* Zr (space group P6₃/mmc, #194), F–vacancy complex, fluorine with 5 Zr in its first coordination shell: r²SCAN+rVV10 on rescaled r²SCAN geometries (remark: not checked against measurements) binding energy of interstitial F to the vacancy (positive if they attract, without zero-point energy) 0.55 eV, binding energy of interstitial F to the vacancy (positive if they attract, with zero-point energy from r2SCAN) 0.55 eV
* AlTi₂C (space group P6₃/mmc, #194), F bound to the Ti vacancy, 3-fold Ti-coordinated F, one Al atom transferred from the Al to the Ti sublattice: DFT (r2SCAN) (remark: not checked against measurements; the lone vacancy reconstructs, with one Al atom moved from its own site to a site of Ti) binding energy of interstitial F to the vacancy (positive if they attract, without zero-point energy) 1.91 eV, binding energy of interstitial F to the vacancy (positive if they attract, with zero-point energy) 1.89 eV